Computed values

Crystal & Symmetry & System & Theory & Remark & Theoretical surface gap [eV] \\
\hline
(112)-oriented MgZnS2 surface & P-4m2 & top layer MgZnS2, then MgZnS2 & DFT-r2SCAN & - & 3.23 \\
(01-12)-oriented CoSn(BO3)2 surface & R-3 & top layer half a layer of B2O2, then 2 O & r2SCAN+U & - & 3.62 \\
(011)-oriented Ba2TiO4 surface & P21/c & top layer O, then O and Ba & DFT-r2SCAN & - & 3.27 \\
BaMoO4 & I41/amd & (101) surface, ending in O over Mo, O and 2 O & DFT-r2SCAN & - & 3.52 \\
(100)-oriented SrSmCuS3 surface & Pnma & top layer S, then Sm and S & DFT-r2SCAN & 4f levels left out & 1.18 \\
(401)-oriented CaSb2O4 surface & C2/m & top layer Sb (out of CaSb), then O (out of SbO2), O, SbO (out of SbO2), Ca (out of CaSb) and O & r2SCAN+rVV10 & - & 3.04 \\
InGeS3 & P-31m & (0001) surface, ending in 3 S over Ge & r2SCAN+rVV10 & - & 1.44 \\
(100)-oriented CrF5 surface & Pbcm & top layer F, then F and Cr & r2SCAN+U+rVV10 & - & 1.08 \\
Ca6NbO8 & Fm-3m & (111) surface, ending in half a plane of Ca over O & DFT-r2SCAN & - & 0.12 \\
P2Se2O9 & Cc & (010) surface, ending in O (out of SeO2) over SeO (out of SeO2) and PO & DFT-r2SCAN & - & 2.75 \\
(011)-oriented Ag2TeO3 surface & P21/c & top layer O, then Te & DFT-r2SCAN & - & 1.91 \\
(10-13)-oriented AlGeTe3 surface & P-31m & top layer Te, then Te, half a layer of Ge, Te, Al, Te and Te & r2SCAN+rVV10 & - & 1.21 \\